At the r²SCAN+rVV10 level, the reaction Hf* + 4 F* + 2 PMe3(g) → Hf vacancy + HfF4(PMe3)2(g) at a top Hf atom (originally bonded to 6 F) on HfF4(100) (1.52 nm² cell) (remark: not checked against measurements) shows a ΔE_rxn per atom removed (overall reaction) of 1.87 eV. At the r²SCAN+rVV10 level, the reaction Al* + 3 F* + 2 pyridine(g) → Al vacancy + AlF3(py)2(g) (py = pyridine) at a top Al atom (originally bonded to 4 F and 2 O) on glassy AlOF (in a rebuilt form of the surface, 1.39 nm² cell) (remark: not checked against measurements; one site of one small amorphous model) shows a ΔE_rxn per atom removed (overall reaction) of 2.68 eV. According to rev-vdW-DF2//r²SCAN+rVV10, the etch reaction NiCl2(s) + 2 CO(g) → NiCl2(CO)2(g) of NiCl2 bulk (R-3m) (remark: only r2SCAN+rVV10 has a lab check's verdict) has a ΔE_rxn per atom removed (overall reaction) of -0.27 eV. At the HSE06-D3(BJ)//r²SCAN+rVV10 level, the reaction Zr* + 4 F* + 3 H2(g) → Zr vacancy + ZrH3F(g) + 3 HF(g) at a top Zr atom (originally bonded to already come out onto the surface, 6.4 Å from its site, and has 6 F) on fluorinated monoclinic ZrO2(-111) surface at a F coverage of 18.0 nm⁻² (in a rebuilt form of the surface, 1.33 nm² cell) (remark: r2SCAN+rVV10 missed its lab check on which materials etch; the surface has many rebuilt forms, and lower ones may exist; the surface is metastable, as it has a lower form) shows a ΔE_rxn per atom removed (overall reaction) of 9.01 eV. At the r²SCAN+rVV10 level, the etch reaction MgO(s) + 2 Hacnac(g) → Mg(acnac)2(g) + H2O(g) (acnac = 4-iminopent-2-en-2-olate) of bulk MgO (Fm-3m) shows a ΔE_rxn per atom removed (overall reaction) of 0.97 eV. According to rev-vdW-DF2//r²SCAN+rVV10, the reaction Ga* + 3 F* + 2 C2H6(g) → Ga vacancy + GaF(C2H5)2(g) + 2 HF(g) at a top Ga atom (originally bonded to 3 F and 2 O) on fluorinated β-Ga2O3(010) with 11.6 F/nm² (1.37 nm² cell) (remark: r2SCAN+rVV10 missed its lab check on which materials etch; the surface is metastable, as it has a lower form) has a ΔE_rxn per atom removed (overall reaction) of 5.57 eV. According to ωB97M-V//r²SCAN+rVV10, the reaction Hf* + 4 F* + 3 Sn(acac)2(g) → Hf vacancy + HfF(acac)3(g) + 3 SnF(acac)(g) at a top Hf atom (originally bonded to 6 F) on amorphous HfF4 (1.39 nm² cell) (remark: r2SCAN+rVV10 missed its lab check on which materials etch; one site of one small amorphous model) has a ΔE_rxn per atom removed (overall reaction) of 2.05 eV. According to r²SCAN+rVV10, the reaction Ga* + 3 F* + 3 HCl(g) → Ga vacancy + GaCl3(g) + 3 HF(g) at a top Ga atom (originally bonded to 6 F) on sixfold-coordinated site on GaF3(01-12) (2.01 nm² cell) (remark: this method missed its lab check on which materials etch) has a ΔE_rxn per atom removed (overall reaction) of 3.52 eV. According to rev-vdW-DF2//r²SCAN+rVV10, the reaction In* + 3 CH3OH(g) → In vacancy holding 3 H + In(OCH3)3(g) at a top In atom (originally bonded to 5 O) on clean bixbyite In2O3(111) (1.78 nm² cell) (remark: r2SCAN+rVV10 missed its lab check on which materials etch) has a ΔE_rxn per atom removed (overall reaction) of 1.43 eV. According to rev-vdW-DF2//r²SCAN+rVV10, the reaction La* + 3 F* + CH3CN(g) → La vacancy + LaF3(CH3CN)(g) at a top La atom (originally bonded to 9 F) on LaF3(0001) surface (1.33 nm² cell) (remark: not checked against measurements) has a ΔE_rxn per atom removed (overall reaction) of 4.46 eV. At the HSE06-D3(BJ)//r²SCAN+rVV10 level, the etch reaction CuCl(s) + CH3COOH(g) → Cu(CH3COO)(g) + HCl(g) of CuCl bulk (F-43m) (remark: only r2SCAN+rVV10 has a lab check's verdict) shows a ΔE_rxn per atom removed (overall reaction) of 3.36 eV. According to RPBE//r²SCAN+rVV10, the reaction Zn* + 2 F* + 2 C2H6(g) → Zn vacancy + Zn(C2H5)2(g) + 2 HF(g) at a top Zn atom (originally bonded to 4 F and 1 O) on fluorinated (10-10)-oriented wurtzite ZnO, fluorine areal density 11.9×10¹⁴ cm⁻² (1.34 nm² cell) (remark: r2SCAN+rVV10 missed its lab check on which materials etch; the surface is metastable, as it has a lower form) has a ΔE_rxn per atom removed (overall reaction) of 3.36 eV. At the RPBE//r²SCAN+rVV10 level, the reaction Hf* + 4 F* + HCl(g) → Hf vacancy + HfF3Cl(g) + HF(g) at a top Hf atom (originally bonded to 5 F and 1 O) on a-HfO2 surface, F surface density 6.7 nm⁻² (1.19 nm² cell) (remark: r2SCAN+rVV10 missed its lab check on which materials etch; one patch of a glass that a learned potential made; the surface is metastable, as it has a lower form) shows a ΔE_rxn per atom removed (overall reaction) of 1.73 eV. At the r²SCAN+rVV10 level, the etch reaction NiO(s) + 2 Hacac(g) → Ni(acac)2(g) + H2O(g) of NiO bulk (Fm-3m) (remark: another spin state is close in energy) shows a ΔE_rxn per atom removed (overall reaction) of 0.39 eV. According to RPBE//r²SCAN+rVV10, the reaction Al* + 3 F* + 2 NH3(g) → Al vacancy + AlF3(NH3)2(g) at a top Al atom (originally bonded to 3 O and 3 F) on fluorinated (0001)-oriented alpha-phase Al2O3, fluorine areal density 15.3×10¹⁴ cm⁻² (1.37 nm² cell) (remark: not checked against measurements) has a ΔE_rxn per atom removed (overall reaction) of 0.34 eV. At the rev-vdW-DF2//r²SCAN+rVV10 level, the etch reaction MgCl2(s) + PEt3(g) → MgCl2(PEt3)(g) of MgCl2 bulk (R-3m) (remark: only r2SCAN+rVV10 has a lab check's verdict) shows a ΔE_rxn per atom removed (overall reaction) of 1.25 eV.